DFT results

formula	symmetry	case	method	remark	net magnetization [Bohr magnetons per atom]	experiment
rutile VO₂	P4₂/mnm, No. 136	+2.4% uniaxial strain parallel to [001]	r2SCAN	-	0.33	-
CoAg	Cmmm	-	PBE	-	0.85	-
EuPdCd₄	Cmcm, No. 63	-	PBE+U	-	1.20	-
MnTiPSb	P3m1, No. 156	at p = 2 GPa	AM05	-	0.68	-
TiMnSi2	P21	+1% uniaxial strain along [001]	PBEsol	-	0.12	-
BiVS4	P2/m	+1% biaxial strain in the (100) plane	PBE+D3(BJ)	-	0.03	-
CsVBr₃	P6₃/mmc, No. 194	-	PBEsol	-	0.60	-
PtMn	P4/mmm, No. 123	+1% (110) biaxial strain	r2SCAN	not the ground state	2.21	-
InVO₃	R3c, No. 161	-3.6% strain along the [0001] axis, no transverse cell relaxation	LAK	-	0.40	-
MoReS3Se	P3m1	-	PBE	-	0.04	-
MnN	P6₃/mmc, No. 194	-	PBEsol	not the ground state	0.87	-
Fe₉CoPd₂	P4/mmm, No. 123	+0.75% (001) biaxial strain	LDA	-	2.13	-
NiFe	Pm-3m	-	PBE	-	1.76	Fe0.5Ni0.5 (alloy, Fm-3m): saturation moment per atom 1.56 μB (single crystal, 300 K, disordered, volume magnetization)
LiAgMnO₂	C2/c, No. 15	-	r2SCAN	-	0.00	-
ZrMnFe	Cm	-	PBE	-	0.00	-
rutile NiF₂	-	-	WC	not the ground state	0.67	-
SrNi₂Si₂O₈	P3̄m1, No. 164	-	r2SCAN	-	0.00	-
Na2Ti2Sb2O	I4/mmm	-	PBEsol	-	0.00	-
K2Sb2Ni2O7	P-3m1	-	r2SCAN	-	0.00	-
VSnSe₄	P3̄m1, No. 164	-2.4% (0001) biaxial strain	LDA	-	0.15	-
Lu₂FeAlO₆	I4/m, No. 87	-	PBE	not the ground state	0.50	-
Mn₂GaAl₂Ge	P4mm, No. 99	-0.8% (001) biaxial strain	LDA	-	0.67	-
SbFeO2F2	C2/c	+2% biaxial strain in the (100) plane	LDA	-	0.00	-
Co2Ag3Cu11	P3m1	-2.4% uniaxial strain along [0001]	PBEsol	-	0.19	-